First-principles data

SrLa₂RuO₆ (space group #148) by N12 -> largest atomic spin magnetic moment 1.427 μB
YNbSi (space group #139), (100) face, 5.9 Å thick film by PBEsol+DMFT -> maximum long-time d-shell magnetic moment in the paramagnetic phase 0.305 μB, largest unscreened (instantaneous) d-shell local moment 1.801 μB, ratio of the quasiparticle effective mass to the band mass 1.087